DFT results

DFT-r2SCAN gives the (10-10) surface of Ba6Y2Ti4O17 [P63/mmc] (ending in 2 O (out of Ba4Ti4O6) over 2 O, Ba4Ti4O4 (out of Ba4Ti4O6) and 8 O) a surface energy of 1.5 J/m².
DFT-r2SCAN gives a (10-1)-oriented surface of calcium yttrium iridium oxide (Ca₂YIrO₆) [P2₁/c] (terminated by O over O, O and Ca) a surface energy of 1.4 J/m².
DFT-r2SCAN predicts that a (100)-oriented surface of plutonium molybdenum boride (PuMoB₄) [Pbam] (terminated by B (out of PuMoB₂) over B, PuMoB (out of PuMoB₂) and B) has a surface energy of 2.7 J/m².
r²SCAN+rVV10 gives Ca₆Se₅S(010) surface [C2/m] (terminated by Ca₂Se₂ over Ca₂SeS) a surface energy of 1.0 J/m².
r²SCAN+U predicts that Fe₃F₈·2H₂O(111) surface [P-1] (terminated by 2 H over O, half a layer of F and F) has a surface energy of 0.4 J/m².
DFT-r2SCAN predicts that intermetallic LuNiSn₄(130) surface [Cmmm] (terminated by half a layer of Sn over Sn and Sn) has a surface energy of 0.7 J/m².
r²SCAN+rVV10 gives a (010)-oriented surface of zirconium selenide (ZrSe₅) [Cmcm] (terminated by 2 Se over ZrSe) a surface energy of 0.1 J/m².
r²SCAN+rVV10 gives a (10-11)-oriented surface of europium indium phosphide (EuIn₂P₂) [P6₃/mmc] (terminated by half a layer of EuIn₂ over In) a surface energy of 0.9 J/m².
DFT-r2SCAN predicts that a (21-34)-oriented surface of thulium rhenium oxide (Tm₆ReO₁₂) [R-3] (terminated by Tm₆ReO₁₂ over Tm₆ReO₁₂) has a surface energy of 1.4 J/m².
DFT-r2SCAN predicts that γ-MnS(11-20) surface (terminated by MnS over MnS) has a surface energy of 0.6 J/m².
DFT-r2SCAN gives SrZnC₂O₆(0001) surface [R-3] (terminated by half a layer of Zn over CO₃) a surface energy of 0.7 J/m².
DFT-r2SCAN gives a (102)-oriented surface of barium zirconium oxide (Ba₄Zr₃O₁₀) [I4/mmm] (terminated by ZrO₂ over BaO, BaO, ZrO₂ and BaO) a surface energy of 1.4 J/m².